First-principles data

MgPb2S2Se [P-3m1] by r²SCAN+rVV10 → hole mass (harmonic mean over directions) 0.251 m_e